DFT results

Task: estimate the r2SCAN+rVV10 and r2SCAN result for As2Se2S [C2/m, monoclinic].
Answer: electron Frohlich coupling 0.670, electron polaron binding 13 meV, electron polaron mass 0.21 m_e, hole Frohlich coupling 1.03, hole polaron binding 20 meV and hole polaron mass 0.56 m_e